compound; space group; system; functional; remark; result
a-TiO₂ (4.1 OH/nm²); -; "H2 adsorbed on a full inhibitor layer of acetic acid (bound by AcOH + OH* → C2H3O2* + H2O; 4.1 per nm²), A = 1.46 nm², P = 10 Pa"; transition-state theory on ωB97M-V//r2SCAN+rVV10; "r2SCAN+rVV10 missed its lab check on layers' densities and losses; one patch of a glass that a learned potential made"; log10(equilibrium coverage) of the molecularly adsorbed species at 250 °C, as a fraction of sites and with reactions neglected -7.7
[Zn(C₂H₃N₃)(H₂O)₅]2+ cation in aqueous media; -; "octahedral, singlet, ligand bound by 1 ring N, protonated at ring N; ligand, in any protonation state: 1,2,4-triazole"; B3LYP-D4/C-PCM with no outer waters; -; "bond distance d(O–H) for the H with the most positive atomic charge 0.971 Å; zero-point energy 480.3 kJ/mol; CN_Zn 6"
low-density amorphous InGaZnO₄ (4.75 g/cm³); -; In atom (bonded to 5 O at 2.05 to 2.22 Å), pristine, quenched model 4; LAK on r2SCAN geometries; "such values missed their lab check, which had only other elements; a learned potential made the glass; the sign means little, as η is near 1"; ¹¹⁵In quadrupole coupling C_Q (eQV_zz/h) 93 MHz
amorphous 2:1:1 indium-gallium-zinc oxide; -; "Zn atom (bonded to 5 O; to 4 O without the defect; 3.55 Å from the defect) at an O vacancy holding one H (charge -1; as H on metal; the missing O was bonded to 2 In and 2 Zn; nearest metals Zn at 1.5 Å, In at 2.1 Å, In at 2.2 Å, Zn at 2.4 Å and In at 3.4 Å)"; HSE06 on r2SCAN geometries; "such values missed their lab check; a learned potential made the glass; it may ionize in a larger cell; metals trap two of the electrons, and in HSE06 such forms are almost never as stable as charge +1"; nuclear quadrupole coupling constant C_Q of ⁶⁷Zn 15.7 MHz
N on O's site in amorphous In-Ga oxide (In:Ga = 1:5); -; at an O site originally bonded to Ga at 1.91 Å, Ga at 2.06 Å, Ga at 2.07 Å, In at 2.33 Å; DD-PBE0; "a learned potential made the glass; not checked against measurements, and a related check on crystals missed; one site in one model"; "transition level (1+/1−) below Ec 2.14 eV; transition level (1+/1−) above Ev 2.24 eV"
protonation of adsorbed acac by HCOOH* to form Hacac* and HCOO* on Ni(111); -; Hacac: acetylacetone (enol), acac: acetylacetonate; harmonic transition-state theory on optB88-vdW//rev-vdW-DF2; the same calculation in rev-vdW-DF2 missed its lab check on barriers; "log10 of the forward rate constant in site⁻¹ s⁻¹ at 200 °C and unit coverages 12.9; log10 of the forward rate constant in site⁻¹ s⁻¹ at 300 °C and unit coverages 12.8; log10 of the forward rate constant in site⁻¹ s⁻¹ at 400 °C and unit coverages 12.7; log₁₀(k_−1/s⁻¹), reverse step, per site with θ = 1 for each reacting adsorbate, T = 300 °C 10.8"
gas-phase dissociative ionization e⁻ + Al(C5Me5)Me2 → Al(C5Me5)Me⁺ + CH3 + 2 e⁻; -; -; PBE0-D3(BJ)//ωB97X-D3(BJ); not checked against measurements; thermochemical threshold at 0 K 7.74 eV
reaction Mo((CH3)3CN)2(N(CH3)2)2* → Mo(CH3C(CH2)(CH3)N)((CH3)3CN)(N(CH3)2)2* + H* on Mo(321) precovered with 5.4 Al per nm²; -; 1.67 nm² surface supercell; rev-vdW-DF2; "this method missed its lab check on clean surfaces' barriers; the clean surface was searched harder than the layer"; ΔETS relative to the clean surface (gas-phase reference for both) 1.84 eV
a shorted capacitor of wurtzite AlN (0001) between Cu(001) electrodes; -; 8 cation planes thick, fcc Cu strained to fit the film, abrupt single-domain model; r2SCAN+rVV10; not checked against measurements; "minimum principal strain of the electrode matched to the film (tensile positive) 2.4 %; maximum principal strain of the electrode matched to the film (tensile positive) 6.4 %"
rutile TiO₂ with 2 Al_Ti and 1 V_O per 16-f.u. cell; -; most stable structure found, monoclinic Cm, (110) film epitaxially constrained to RuO₂, axes referred to ideal rutile with a ≤ b; GGA-PBEsol; "the same calculation in PBEsol on the r2SCAN+rVV10 structure missed its lab check; the rutile cell can't hold a distortion that may lower it; for one orientation of the dopants"; "electronic dielectric constant along a 6.28; optical dielectric constant along the b axis 6.28; c-axis electronic dielectric constant 6.99"
ordered Hf₀.₅Zr₀.₅O₂; #7; Fe on the Hf site (FeHf), ordered alloy, ground-state structure in each charge state; r²SCAN; not checked against measurements; "relaxation volume (charge state -1, electron reservoir at the VBM) -0.7 Å³; charge-state -1 relaxation volume, Fermi level pinned to the conduction band edge -2.8 Å³"
Pd₅HgAs; #123; r2SCAN-relaxed structure; r2SCAN + Boltzmann transport with a constant relaxation time; "this method missed its lab check on Hall coefficients for a constant mean free path; a component's sign depends on the scattering that is assumed"; "initial slope dρ_H/dB of the ordinary Hall resistivity for B ∥ a at 295 K (negative if electron-like) 0.805 ×10⁻¹⁰ m³/C; ordinary Hall coefficient R0 in the low-field limit (T = 295 K, H ∥ c, negative for electrons) -1.06 ×10⁻¹⁰ m³/C; orientationally averaged weak-field ordinary Hall coefficient at 295 K 0.182 ×10⁻¹⁰ m³/C"
6-atom Pd cluster on the TiN(111) surface terminated with a monolayer of NH substituting for the next N layer; -; without surface reaction; r2SCAN+rVV10; "this method missed its lab check; an idealized termination; the flat form isn't level"; energy of the heaped or upright form less the flat-lying form -1.58 eV
gas-phase dissociation Rh(acac)(CO)⁺ → Rh(CO)⁺ + acac; -; acac: acetylacetonato; ωB97M-V//ωB97X-D3(BJ); not checked against measurements; dissociation energy at 0 K 3.55 eV
4H-SiC; #186; Ir on the Si site (IrSi), at the h site of Si, total magnetic moment 0 μ_B for q = +1 and 1 μ_B for q = 0; DD-r2SCAN; -; "donor level (1+/0) above Ev 1.90 eV; donor level (1+/0) below Ec 1.60 eV"
gas-phase reaction ZnI2 + H2O → ZnI(OH) + HI; -; -; CCSD(T)//PBE0-D3(BJ); not checked against measurements; ΔrH(298 K) 107.7 kJ/mol
the aqueous cleavage of the Si-H bond of Si(SiH3)(CH3)(OH)-H (a cluster model of silicon with carbon) by F⁻; -; 3 further explicit waters, etchant at 1 mol/L, associative path; PBE0-D3(BJ)/SMD//B3LYP-D4; "this method missed its lab check; the change with temperature is unreliable"; log10(k_Eyring/s⁻¹) per bond at 80 °C with 1 mol/L etchant -0.7
one Al atom on free-standing intact monolayer h-BN under 4% biaxial tension; -; -; RPBE on r2SCAN+rVV10 geometries; not checked against measurements; out-of-plane migration barrier through the layer from the landing site 5.01 eV
monoclinic ZrO2; P21/c; Si on Zr's site, net spin 1 μB at charge -1 and 0 μB at charge -2; HISS; this method missed its lab check; "double acceptor level (1−/2−) above Ev 5.68 eV; double acceptor level (1−/2−) below Ec 0.46 eV"
gas-phase abstraction Rh(Me-amd)(CO)2 + OH → Rh(CH3NC(CH2)NCH3)(CO)2 + H2O; -; Me-amd: N,N'-dimethylacetamidinate; r2SCAN-D4//ωB97X-D3(BJ); the same calculation in ωB97M-V missed its lab check on transition metals' reaction enthalpies; reaction enthalpy ΔHr (298 K) -100.6 kJ/mol
nitrided GeO₂ film on the Ge(001) substrate; -; mean line of the regular Ge atoms inside the Ge in a stack; r2SCAN ΔSCF on HSE06 geometries; one small model of the interface; difference of the Ge 2p binding energy from that of gaseous GeH4 (the solid's counted from the valence band maximum of Ge, and the gas's from the vacuum level) -7.46 eV
anatase TiO2 with 1 Ba for Ti and 1 O vacancy in 8 formula units; -; lowest arrangement found, stress-free, space group P1, the ideal anatase cell's axes a ≤ b; GGA-PBEsol; "not checked against measurements; the anatase cell is probably only metastable; the anatase cell is partly reconstructed; functionals give different space groups"; "a 3.656 Å; length of lattice vector b 3.898 Å; unit-cell edge length c 10.585 Å; formula-unit volume 37.40 Å³; maximum deviation of the cell angles from 90° 7.4 degrees"
trivalent silicon defect bonded to two Si atoms and one O atom near the interface of La-doped HfO₂/SiO₂ on Si(001); -; 0.5 Å into the Si from interface 1, the upper (001) face of Si against SiO2, total charge 0, reaction: Si• + H2 → Si-H + H; r2SCAN+rVV10 + transition-state theory with a kT/h prefactor; "one path at one site in one model; the released atom ends up bonded, not free; may include a change elsewhere in the stack; the same calculation in HSE06 missed its lab check"; "lg(kf/s⁻¹), ZPE-corrected, at 125 °C 2.6; lg(kf/s⁻¹), ZPE-corrected, at 400 °C 7.0"
amorphous SiO₂ slab with 4.1 Si-bound CH₃ groups per nm² of surface; -; etch step (*O)2Si(CH3)2 + HF(g) + HF(g) → (*O)SiF(CH3)2 + *OH + HF(g) (HF breaking the Si-O back bond, with a second HF as the proton's relay), site: Si, initial bonds: O 1.64 Å, O 1.65 Å, C 1.84 Å, C 1.85 Å, bond broken: 1.65 Å, cell area: 1.45 nm²; rev-vdW-DF2//r2SCAN+rVV10; "not checked against measurements; a better way to the gas may need less; may include the release of crowding strain; one patch of a glass that a learned potential made; one site of one small amorphous model"; desorption energy E_des of the volatile product 0.14 eV